DFT results

## ScInO3 (space group R3c), (11-20) surface, 10.8 Å film
r2SCAN meta-GGA results
theoretical energy band gap: 2.5 eV

## zinc-blende AlP (space group F-43m), (110) surface, 3.9 Å film
DFT (PBE) results
electron affinity: 3.6 eV

## rhombohedral Fe1 Ni1 Sb1 (space group R3m), substitutional Co on the Ni site, site fraction 1/8
DFT (PBEsol) results
remark: doubtful: the moment doesn't fit the electron count, so bands are partly filled on this k-mesh
net magnetic moment of the simulation cell (spin only): 0.671 μ_B
maximum local spin moment: 2.923 μ_B

## tetragonal Al1 Cu1 Ti2 (space group P4/mmm), substitutional Pb on the Al site, doped with 25% lead
DFT (PBEsol) results
unit cell dimension a: 2.818 angstrom
lattice parameter c: 15.36 angstrom
average distance from the dopant site to its 12 nearest neighbors: 2.911 angstrom
atomic volume change ΔΩ/Ω0: 3.424 %

## silicon, neutral O at an interstitial site, 32-site supercell
PBE0@PBE results
theoretical largest energy gap near the Fermi level: 1.694 eV
theoretical electronic gap between occupied and empty levels: 1.694 eV
experimental value: undoped Si (adamantine, Fd-3m): band gap 1.12 eV (300 K)

## MnFe2 (space group P-3m1)
DFT (PBEsol) results
V/N: 11 A^3/atom

## HfSSe (space group P3m1), sheet, 1 layer
DFT-LDA results
remark: doubtful
electron affinity: 5.4 eV

## orthorhombic O8 Si3 Sn1 (space group Cmmm), neutral vacancy on the Si sublattice (site 1 of 2), 24-site supercell
r2SCAN meta-GGA results
net magnetic moment of the simulation cell (spin only): 4 μ_B
maximum local spin moment: 0.542 μ_B

## orthorhombic TiNiSi
DFT (PBEsol) results
electronic DOS in a window of about ±0.4 eV centered on the Fermi energy: 0.534 states/eV per atom

## trigonal In4 S1 Se2 Te1 (space group P3m1), neutral vacancy on the Te sublattice, 32-site supercell
revPBE+D3(BJ) results
theoretical largest energy gap near the Fermi level: 0.408 eV
theoretical electronic gap between occupied and empty levels: 0.408 eV

## monoclinic Nb1 Re1 Si4 (space group C2/m), (100) facet, 7.9 Å thick layer
PET-OMat-S (machine-learned potential) results
γ_surf: 1.8 J m-2

## MnP-type palladium monosilicide, (001) facet, 6.0 Å thick layer
DFT-LDA results
average nearest-neighbor distance: 2.392 angstrom
z_max − z_min of the slab's atomic positions: 4.855 angstrom
minimum distance between any two atoms: 2.390 angstrom